Simulation summary

GGA-PBEsol run on 2D NbOFCl of NbOI2 type with alternating Cl–F bridge order and metal pairing across Cl, in a form with the cell's two metals shifted opposite ways, on its own relaxed lattice (remark: not checked against measurements) finished: energy relative to the polar phase = -15.14 meV per 8-atom cell
r2SCAN+rVV10 run on single-layer TiOF2 with the NbOI2-type structure, in a form with the cell's two metals shifted opposite ways, on the polar form's lattice (remark: not checked against measurements; the polar form is unstable) finished: energy relative to the polar phase = -40.95 meV per 8-atom cell